Formula; Case; Functional; Remark; Direction-averaged hole mass mh (harmonic mean) [m₀]
γ-Si₃N₄; at 6 gigapascals; PBE; doubtful; 0.780